First-principles data

La₂Y₂PSbBi₂ (space group P2/m, No. 10)
functional: PET-MAD-S 1.6 (machine-learned potential)
Voigt–Reuss–Hill shear modulus: 31.77 GPa
Young's modulus E in the Hill approximation: 79.29 GPa
highest Gamma-point phonon wavenumber of the calculated cell: 214.9 cm^-1
formation energy referenced to the P2/m phases of La₄PSbBi₂ and Y₄PSbBi₂: 16.20 meV/atom
Poisson's ratio (Voigt–Reuss–Hill average): 0.248
longitudinal sound speed in the polycrystalline material: 3.745 km/s

1T-VTe2 (space group P-3m1), -4.5% biaxial strain in the (0001) plane
functional: r2SCAN+D3(BJ)
remark: without LO-TO splitting
highest optical phonon frequency at Γ: 284 cm^-1

MgZn5S5Se (space group P3m1), on the lattice of CdZn5S5Se
functional: HSE
theoretical VBM–CBM gap: 2.73 eV

BaScCuS₃ (space group Cmcm, No. 63)
functional: r²SCAN
heat of formation: -1.92 eV atom⁻¹

Zr₂RuAl₃ (space group R3̄m, No. 166)
functional: r²SCAN
cell volume per atom: 17.1 Å^3/atom

Ba₂Mg₃In (space group R3̄m, No. 166)
functional: SevenNet-0 (machine-learned potential)
C44: 11.36 GPa
Poisson's ratio (Voigt–Reuss–Hill average): 0.294
longitudinal sound speed in the polycrystalline material: 3.155 km/s
transverse wave speed c_T in a polycrystalline solid: 1.706 km/s
Debye temperature Θ_D from the average sound velocity: 176.6 K

AuGaS₂ (space group I4̄2d, No. 122)
functional: DFT-LDA
heat of formation: -0.45 eV atom⁻¹

PdSe₂Br₆ (space group P1̄, No. 2), P = 4 GPa
functional: HSE06+D3
theoretical direct band gap: 2.062 eV

Y₃N₂ (space group P3̄m1, No. 164)
functional: r²SCAN
cell volume per atom: 18.4 Å^3/atom

BaSnWO₆ (space group P312, No. 149)
functional: r²SCAN
remark: without LO-TO splitting
highest optical phonon frequency at Γ: 781 cm^-1

ScInN2 (space group I41/amd)
functional: MN15
theoretical direct band gap: 4.380 eV

SnPbGe2Si8 (space group P1)
functional: DFT-LDA
remark: doubtful: the gap is so narrow that the bands may be inverted
electron band mass: 0.24 m₀

LaAuOSe (space group P4/nmm)
functional: MS1
heat of formation: -1.95 eV atom⁻¹

TaVCSi (space group P3̄m1, No. 164)
functional: WC
density of states N(E) averaged over approximately E_F ± 0.2 eV: 0.442 states/eV per atom

TiMoSSe₃ (space group P3m1, No. 156), under biaxial strain of -0.8% in the (0001) plane
functional: DFT-LDA
theoretical VBM–CBM gap: 0.00 eV

Zn₂Cd₂SeS₃ (space group P1, No. 1)
functional: DD-r2SCANH
theoretical direct band gap: 2.578 eV